Calculated properties

| Crystal | Symmetry | Case | Theory | Remark | Result |
|---|---|---|---|---|---|
| hexagonal ZnTe | P6_3mc | Ni atom occupying a Zn lattice site, 1/18 substitution | r²SCAN | doubtful: the run may have ended in a false, metastable or unconverged electronic or spin state | substitution energy 1.52 eV |
| Co2NiCu | I-4m2 | (100) facet, 7.0 Å slab | HSE | doubtful: the run may have ended in a false, metastable or unconverged electronic or spin state | work function 4.26 eV |
| Ni2Sn3 | - | (0001) film, about 11 Å thick, with Co for the outermost Ni | SOGGA | - | work function 3.96 eV |
| CoCu2Al2 | I4mm | - | MACE-MPA-0 (machine-learned potential) | - | volume 12.3 Å³/atom |
| NbW2SnS8 | P3m1 | neutral vacancy on the W sublattice (site 2 of 2), 36 atoms per supercell, pure elements as reference | r²SCAN | doubtful: it includes the strain energy of another functional's geometry | formation energy 5.09 eV |
| Cd2Hg2ZnS5 | F222 | Li substituting for Hg, 1 in 6 | GGA-PBEsol | - | substitution energy -0.87 eV |
| In3Ga3P2Sb3As | P1 | - | GGA-PBEsol | - | energy of mixing from In3Ga3P2Sb4 and In3Ga3P2As4 in the C222 structure 6.181 meV/atom |
| ordered CdSn0.5Si0.5As2 | I-4 | - | HSE | - | lattice constant a 6.021 Å; lattice constant c 11.50 Å; density 5.348 g/cm³; mean distance to the nearest neighbour 2.469 Å; shortest distance between two atoms 2.364 Å |
| CaRuNiGa2 | I-4m2 | (100) facet, 6.2 Å slab | HSE | - | work function 3.93 eV |
| UCoO4 | Imma | Cr atom occupying a Co lattice site, 1/4 substitution | LDA+U | - | net spin moment of the cell 13 μB; largest spin moment on one atom 2.401 μB |
| K2LiAgTiS4 | P1 | - | M11 | - | median energy of the optical transitions 11.96 eV |
| MgTiCuIn | P4mm | - | GGA-PBEsol | - | density of states within about 0.2 eV of the Fermi level 0.782 states/eV per atom; mean Fermi velocity 2.692 10⁵ m/s; shear modulus (Hill average) 42.39 GPa; Young's modulus (Hill average) 108.5 GPa; elastic constant C11 127.3 GPa; elastic constant C12 59.72 GPa |
| Na2CN2 | C2/m | (100) facet, 7.1 Å slab | HSE | - | calculated band gap 3.17 eV |
| Ta2Se | P4/nmm | - | r2SCAN+D3(BJ) | - | density of states within about 0.2 eV of the Fermi level 0.612 states/eV per atom |
| Mg2MnI3Br3 | P1 | - | LDA | - | magnetic moment 0.56 μB/atom |
| MoNi2Si3 | R3m | W substituting for Mo, 1 in 4 | r2SCAN+SOC | - | density of states within about 0.4 eV of the Fermi level 0.395 states/eV per atom |
| K2NiF4-type Sr2RuO4 | - | (001) facet, 19.0 Å slab | HSE | - | density of states within about 0.2 eV of the Fermi level 0.411 states/eV per atom |
| CaRh2GeP | I4mm | (100) facet, 8.0 Å slab | SevenNet-0 (machine-learned potential) | - | surface energy 1.01 J/m2 |
| PbCuF4 | C2/m | (010) facet, 8.6 Å slab | HSE | - | magnetic moment 0.17 μB/atom |
| AlSiP3 | Pnma | - | GGA-PBEsol | - | formation energy -0.35 eV/atom |
| Sr2Zn5Sn3 | P4mm | neutral antisite Sn on the Zn sublattice (next to 2 Sn and 2 Zn), simulation box of 30 atoms | r²SCAN | - | mean outward shift of the defect site's first shell of neighbours 0.148 Å; largest shift of a host atom 0.173 Å |
| half-Heusler TiPtGe | - | Se atom occupying a Ti lattice site, 1/8 substitution | r²SCAN | - | lattice constant a 5.973 Å; mean distance from the doped site to its 4 nearest neighbours 2.638 Å; change in volume per atom 1.309 % |
| CdZn5S5Se | Cm | neutral vacancy on the Zn sublattice (site 2 of 5), simulation box of 36 atoms | r²SCAN | - | mean outward shift of the defect site's first shell of neighbours 0.003 Å; largest shift of a host atom 0.107 Å |
| 1T-PtSe2 | - | Ga atom occupying a Pt lattice site, 1/9 substitution | rev-vdW-DF2 | - | substitution energy -0.05 eV |